DFT results

| Compound | Case | Theory | Remark | Result |
|---|---|---|---|---|
| m-Hf0.5Zr0.5O2 (001) slab in vacuum (P21/c, 6 cation layers) | Hf/Zr planar ordering, 2×1 surface supercell, bare, 2 Ga_Hf and 1 V_O per 53 Å² cell, dopants in the outermost cation layer at the face that was at the lower vacuum level before doping | one-shot HSE06 on r2SCAN+rVV10 orbitals and geometries | not checked against measurements | solution energy (taking up β-Ga2O3 and giving off monoclinic HfO2) -0.169 eV per Ga |
| a free-standing (110) film of 6 cation layers cut from rutile (P42/mnm) SnO2 | 2×1 cell, bare, doped with 2 Ga for Sn and 1 O vacancy per 43 Å² cell, dopants in the second cation layer | r2SCAN on r2SCAN+rVV10 geometries | not checked against measurements | solution energy (taking up β-Ga2O3 and giving off rutile SnO2) 0.896 eV per Ga; change on doping in the vacuum-level step (face near the dopants minus far face) 0.01 eV |